First-principles data

gaseous SiMe2(NHMe)⁻, singlet, anion of: dimethyl(methylamido)silicon by ωB97X-D3(BJ) => Hirshfeld charge q(Si) -0.15 e, least positive Hirshfeld (stockholder) charge on one coordinated methyl group -0.28 e, Hirshfeld charge per methyl ligand (most positive value) -0.27 e, Hirshfeld charge on the methylamido ligand -0.30 e
H_i at the Si3N4/Al0.25Ga0.75N interface for both polarities of Al0.25Ga0.75N, 1.2 Å into the Al0.25Ga0.75N from interface 1, the metal face, (0001), of Al0.25Ga0.75N against Si3N4, bonded to 1 N at charge +1, bonded to 2 Al + 1 Ga at charge -1 by HISS (remark: one site in one model; a metastable level in HSE06; the H stays a proton, with its electrons on the stack's own atoms; the same calculation in HSE06 missed its lab check) => ε(+1/0) − E_VBM, Al0.25Ga0.75N 4.14 eV